With rVV10, we obtain for the point defect Bi(Mo) (next to 5 S and 1 Se) in ordered MoVS₃.₅Se₀.₅ (P1) (1 in 4) a near-Fermi-level density of states (DOS, window half-width ≈ 0.4 eV) of 0.562 states/eV per atom.

With r²SCAN+SOC, we obtain for a 2D slab of InAt₃ (C2/m) (1 layer) an electron affinity χ of 4.02 eV.

With PBEsol, we obtain for an AlNbO₄(001) slab (P2/c) (4.9 Å film) a calculated minimum direct band gap of 2.553 eV.

With MS-B86bl, we obtain for HfTiRu₆C (F4̄3m) a formation energy from the elements of -0.32 eV/atom.

With CHGNet 0.3.0 (machine-learned potential), we obtain for a Ca₂Rh(111) slab (Fm3̄m) (11.8 Å film) a surface formation energy of 0.46 J/m^2.

Calculations on a Sr₂Pd(001) slab (Pnma) (19.3 Å film) with optPBE-vdW yield a near-Fermi-level density of states (DOS, window half-width ≈ 0.4 eV) of 0.561 states/eV per atom.

With r2SCAN, we obtain for a TiSi(100) slab (Cmmm) (16.2 Å film) (remark: doubtful) a near-Fermi-level density of states (DOS, window half-width ≈ 0.2 eV) of 0.549 states/eV per atom.

With r2SCAN, we obtain for a TaTiSi₂(112̄0) slab (R3̄m) (5.4 Å film) a near-Fermi-level density of states (DOS, window half-width ≈ 0.2 eV) of 0.809 states/eV per atom.

With HSE06, we obtain for the point defect Ta(Hf) in Hf₃V₂Ge₃ (P6₃/mcm) (1 in 12) a near-Fermi-level density of states (DOS, window half-width ≈ 0.4 eV) of 0.411 states/eV per atom.

Calculations on the point defect W(Cr) in CrGaAl₂ (I4/mmm) (1 in 8) with r2SCAN yield a cell length a of 3.792 Å, a c lattice constant of 8.165 Å, a mean dopant-site bond length (CN = 12) of 2.760 Å and a ΔV/V (per-atom volumes) of 0.320 %.

Calculations on the neutral point defect v(Se) (site 1 of 3) in Y₆BiSe₅ (C2/m) (36-atom cell) with r2SCAN yield an average outward displacement of the defect's nearest neighbors of -0.051 Å and a max. displacement of host atoms of 0.090 Å.

Calculations on the neutral point defect Cu(Si) in Ba₂CuGeSi₂ (Fmmm) (24-atom cell) with r2SCAN yield a near-Fermi-level density of states (DOS, window half-width ≈ 0.4 eV) of 0.428 states/eV per atom.

With r2SCAN, we obtain for a CoNiCu₃(112̄0) slab (R3m) (3.7 Å film) a near-Fermi-level density of states (DOS, window half-width ≈ 0.2 eV) of 0.582 states/eV per atom, a spin polarization near the Fermi level of -46.67 % and a maximum local spin moment of 2.081 μB.

Calculations on Ca₄AgCuN₂ (Amm2) with PBEsol yield an atomic volume of 19.1 Å3/atom.

Calculations on the neutral point defect v(Ba) in Ba₃Nb₄O₁₂ (Im3̄m) (38-atom cell) with HSE06 (remark: doubtful: the k-mesh, or the interpolation on it, may be too coarse) yield a near-Fermi-level density of states (DOS, window half-width ≈ 0.4 eV) of 0.141 states/eV per atom.

Calculations on WAu (Pm3̄m) with TPSS yield a near-Fermi-level density of states (DOS, window half-width ≈ 0.4 eV) of 1.188 states/eV per atom.

With MS0, we obtain for LiZrCu₂Au₂ (Imm2) an atomic volume of 15.7 Å3/atom.

Calculations on the neutral point defect v(Fe) in EuFe₄Al₈ (I4/mmm) (26-atom cell) with r2SCAN yield a near-Fermi-level density of states (DOS, window half-width ≈ 0.4 eV) of 0.788 states/eV per atom, a spin polarization near the Fermi level of 18.20 %, a total magnetic moment per cell of 28.12 μB and a maximum local spin moment of 6.717 μB.

Calculations on a (001)-oriented slab of Y₆Ru₅Ag (about 7 Å thick ({110} on the underlying cubic axes), with Fe for the outermost Ru) with HISS yield a near-Fermi-level density of states (DOS, window half-width ≈ 0.2 eV) of 0.485 states/eV per atom, a spin polarization near the Fermi level of -19.11 % and a maximum local spin moment of 2.853 μB.

Calculations on ThPbI2Br4 (Cc) with MACE-MPA-0 (machine-learned potential) yield an atomic volume of 42.8 Å3/atom.

Calculations on the neutral point defect Inᵢ in Ag₉In₂Ga (P4/mmm) (24-atom cell, from the pure elements) with MACE-MPA-0 (machine-learned potential) yield an E_form of 3.03 eV.

With r2SCAN, we obtain for the point defect O(N) in La₃B₂N₄ (Immm) (1 in 16) a cell length a of 3.638 Å, a lattice parameter b of 6.411 Å, a c lattice constant of 10.98 Å, an average distance from the dopant site to its nearest neighbor of 1.474 Å and a ΔV/V (per-atom volumes) of -0.201 %.

With TM, we obtain for the (11-20) surface of InGa2AlO6 (R-3) (5.2 Å film) an electron affinity χ of 4.85 eV.

With HSE06, we obtain for the (0001) surface of Ag3Zn3In (P63/m) (4.6 Å film) (remark: doubtful: it includes the strain energy of another functional's geometry) a surface formation energy of 0.67 J/m^2.